Calculated properties

crystal & system & functional & remark & potential energy relative to the slab at rest and the projectile at infinity [eV] \\
\hline
(0001)-oriented graphite & one impact of a neutral 30 eV Ar atom, incident along the normal, on a line that passes 0.70 Å from C at the top and 0.72 Å from C at the top, slab at 0 K, at the moment of the greatest force on the projectile & PBEsol on r²SCAN geometries & not checked against measurements; one trajectory, not a mean & 14.31 \\
bare monoclinic HfO2(-111) & one impact of a neutral 5 eV O atom, incident along the normal, aimed at a point 0.1 Å from the highest Hf atom, on a line that passes 1.69 Å from O at the top and 0.10 Å from Hf 0.9 Å below the top, slab at 0 K, at the moment of the greatest force on the projectile & PBEsol on r²SCAN geometries & not checked against measurements; one trajectory, not a mean & 3.09 \\
bare W(100) slab & one impact of a neutral 8 eV He atom, incident along the normal, on a line that passes 1.36 Å from W at the top and 1.23 Å from W 1.5 Å below the top, slab at 0 K, at the moment of the greatest force on the projectile & PBEsol on r²SCAN geometries & not checked against measurements; one trajectory, not a mean & 6.00 \\
F-Si(100)(2×1) with one Si-F bond on each dimer atom & one impact of a neutral 50 eV Ar atom, incident along the normal, on a line that passes 1.31 Å from Si 2.5 Å below the top and 0.63 Å from Si 3.9 Å below the top, slab at 0 K, at the moment of the greatest force on the projectile & r²SCAN+rVV10 on r²SCAN geometries & not checked against measurements; one trajectory, not a mean & 23.28 \\